mBEEF gives the (1 0 0) face of TiSiNbGe<sub>3</sub> [C2] (4.3 Å film) a computed band gap of 0.00 eV.
GGA-PBEsol gives LaCu<sub>2</sub>Au [Cmcm] a bulk modulus of 86 GPa.
HSE gives Ti<sub>2</sub>SnN [P6<sub>3</sub>/mmc] a density of states within about 0.4 eV of the Fermi level of 0.502 states/eV per atom.
LAK gives Sb substituting for Mo in TaMoN [P4/nmm] (1 in 8) a density of states within about 0.4 eV of the Fermi level of 0.242 states/eV per atom.
GGA-PBEsol gives the Ta<sub>Ti</sub> defect in TiWPt<sub>2</sub>Si<sub>4</sub> [P4/mmm] (1 in 4) a density of states within about 0.4 eV of the Fermi level of 0.487 states/eV per atom.
mBEEF predicts that Sc<sub>3</sub>Co<sub>2</sub>Zn [P4/mmm] (remark: doubtful: it includes the strain energy of another functional's geometry) has a formation energy of -0.37 eV/atom.
HSE gives RbCuMnTe2 [F222] a magnetic moment of 1.00 μB/atom.
HSE predicts that a slab cut parallel to the (0001) plane of HfSi<sub>2</sub> (about 11 Å thick, with Nb for the outermost Hf) has a computed band gap of 0.00 eV.
HSE predicts that a slab cut parallel to the (100) plane of Rh<sub>2</sub>AgSn<sub>2</sub> (about 11 Å thick (on the ordered crystal's own axes), with Ir for the outermost Rh) has a density of states within about 0.2 eV of the Fermi level of 0.386 states/eV per atom.
r²SCAN gives the V<sub>Cd</sub><sup>×</sup> defect (site 2 of 5) in MgCd<sub>5</sub>STe<sub>5</sub> [P3m1] (36-atom cell, from the pure elements) a formation energy of 2.80 eV.
TM gives the (11-20) face of Ba<sub>4</sub>N<sub>2</sub>HBr [R-3m] (8.0 Å film) (remark: doubtful: it includes the strain energy of another functional's geometry) a surface energy of 0.45 J/m2.
r²SCAN predicts that the Ge<sub>Al</sub> defect (next to 3 P and 1 Sb) in ordered Ga<sub>0.5</sub>Al<sub>0.5</sub>P<sub>0.75</sub>Sb<sub>0.25</sub> [P3m1] (25% Ge) has a lattice constant a of 4.008 Å, a lattice constant c of 12.98 Å, a mean distance from the doped site to its 4 nearest neighbours of 2.461 Å and a change in volume per atom of 0.832 %.
GGA-PBEsol gives Au<sub>3</sub>Sb<sub>2</sub> [Pbam] (remark: doubtful) a density of states within about 0.2 eV of the Fermi level of 0.359 states/eV per atom.
r²SCAN gives the (1 0 0) face of HfTiCu [P4/nmm] (7.6 Å film) a work function of 3.47 eV.
Experimentally, undoped BaSnO3 (perovskite, Pm-3m) has a band gap of 3.1 eV. HSE gives Cr substituting for Sn in cubic BaSnO3 [Pm-3m] (1 in 8) (remark: doubtful) a computed widest gap near the Fermi level of 2.243 eV.
GGA-PBEsol predicts that the (1 0 1) face of Ta<sub>5</sub>W<sub>4</sub>Al [P4/mmm] (9.6 Å film) has a surface energy of 3.46 J/m2.
optB86b-vdW gives GeO [Pca21] a computed widest gap near the Fermi level of 1.902 eV and a computed gap between filled and empty levels of 1.902 eV.
HSE gives the In<sub>Ag</sub><sup>×</sup> defect in ScAg<sub>2</sub>In [Fm-3m] (64-atom cell, from the pure elements) (remark: doubtful: it includes the strain energy of another functional's geometry) a formation energy of 0.24 eV.
r2SCAN+rVV10 predicts that the Hg<sub>Zn</sub> defect in chalcopyrite ZnSiP<sub>2</sub> (1 in 10) (remark: doubtful: it includes the strain energy of another functional's geometry) has a substitution energy of 1.21 eV.
GGA-PBEsol predicts that InAl2BAs4 [R3m] has a lowest optical phonon at the zone centre (negative if imaginary) of 41.38 cm⁻¹.
DFT-LDA gives MgLa<sub>2</sub>VO<sub>6</sub> [R-3] a largest spin moment on one atom of 0.886 μB.
OFR2 predicts that IrPdNi4Ge4Si2 [I4mm, tetragonal] has a volume of 13.7 Å³/atom.
HSE predicts that the Zr<sub>La</sub> defect (site 1 of 2) in LaZnSn [P6<sub>3</sub>/mmc] (1 in 12) has a substitution energy of 2.18 eV.
r2SCAN+D3(BJ) gives the (1 0 0) face of KAgF<sub>5</sub> [C2/m] (8.5 Å film) a work function of 8.91 eV.